Simulation summary

When a free-standing (011) film of 8 cation layers cut from monoclinic (P21/c) Hf0.5Zr0.5O2 (Hf and Zr in alternate planes, with 1 × (O replaced by 2 F) on each face per 38 Å² cell) is calculated with r²SCAN+rVV10 (remark: not checked against measurements), the surface energy (mean of both faces, relative to the crystal and free HF and H2O at 0 K) is 0.45 J/m2, the energy relative to the bulk monoclinic (P21/c) phase and free HF and H2O at 0 K is 132.5 meV per cation, the energy change from the bare film (per O replaced by 2 F, taking up HF and giving off H2O, negative if favorable) is -3.370 eV, the magnitude of the difference between its faces' vacuum levels is 0.03 eV and the change in ionisation energy from the bare film (from the bulk band edge, mean of both faces) is 1.94 eV.
We ran r²SCAN on r²SCAN+rVV10 geometries on a slab model of the orthorhombic Pca21 ZrO2 (001) surface (free-standing, 6 cation layers) (polar axis ∥ c, H2O adsorbed on both sides (2 per side per 27 Å² cell), the positive side losing 1 H⁺ per cell to the negative side) (remark: not checked against measurements) and found that its surface energy (mean of both faces, relative to the crystal and free H2O at 0 K) is -0.23 J/m2, its energy relative to the bulk monoclinic (P21/c) phase and free H2O at 0 K is -13.8 meV per cation and its energy of the crystal that it was cut from relative to the bulk monoclinic (P21/c) phase is 50.0 meV per cation.
We ran HSE06 on r²SCAN+rVV10 geometries on an M-phase (P21/c) HfO2 (001) film with 2 layers of metal ions and vacuum on both sides (after adsorption of 2 H2O per 26 Å² on each of the two surfaces) (remark: the same calculation in r2SCAN+rVV10 missed its lab check) and found that its surface energy (mean of both faces, relative to the crystal and free H2O at 0 K) is 0.03 J/m2 and its energy change from the bare film (per H2O taken up, negative if favorable) is -1.499 eV.